According to HSE06 hybrid DFT, Gd3ScO6 in Ia-3 has a calculated E_g of 4.91 eV.
At the r2SCAN+rVV10 level, an InAlN2(100) slab in Pna2_1 shows an E_vac − E_VBM of 5.43 eV.
According to r2SCAN meta-GGA, Hg12Cd11TiO24 in C2/m has a volume of 16.2 Å3/atom.
At the r2SCAN+rVV10 level, α-LaB3O6 shows a shear modulus μ of 58 GPa and a modulus of elasticity of 152 GPa.
According to r2SCAN meta-GGA, neutral V_Ag in kravtsovite (PdAg2S) (Ag-rich) has a ΔE_f of 0.14 eV.
At the r2SCAN meta-GGA level, TiCoPt in I4mm shows a shear modulus μ of 60 GPa and a modulus of elasticity of 163 GPa.
At the r2SCAN meta-GGA level, the (010) surface of Sr2LaAu3 in Cmmm shows a ΔE_ads of undissociated NH3 at the r²SCAN level of -0.69 eV.
According to r2SCAN meta-GGA, a dilute W solute in Mo2C in P-31m has a solution energy of W relative to its pure element of 0.11 eV, an enthalpy of solution of W at saturation of 0.15 eV and a change in supercell volume due to one W atom of 0.1 Å^3.
According to r2SCAN0, YZn8Ti7F48 in R-3 (remark: the magnetic order is undecided) has a net magnetization of 0.02 μB per atom.
At the r2SCAN+rVV10 level, CrO(PO4) in P4/n shows a net magnetization of 0.14 μB per atom.
According to r2SCAN meta-GGA, a ZnBeSe2(102) slab in I-42d has an E_vac − E_VBM of 6.12 eV.
According to r2SCAN+rVV10, costibite CoSbS in Pmn21 has a net magnetization of 0.00 μB per atom.
According to GW (G0W0 from r2SCAN), Cd3BeS4 in I-42m (start: r²SCAN) has a calculated E_g of 3.06 eV.
According to r2SCAN meta-GGA, Y4Pt3Ga in Pmm2 has a volume of 22.5 Å3/atom.
At the r2SCAN meta-GGA level, the (103) surface of CdGaBO4 in I-4 shows a surface energy σ of 1.22 J m⁻².
At the r2SCAN meta-GGA level, ZrRhZn in Cmcm shows a D_calc of 8.55 g/cc, an energy relative to the most stable decomposition products of -40 meV/atom, a cohesive energy of 4.94 eV per atom and a DOS at E_F of 0.47 per eV per atom.